DFT results

Within r2SCAN meta-GGA, orthorhombic B₄CaRu in Cmmm is found to have an atomic volume of 10.1 Å3/atom.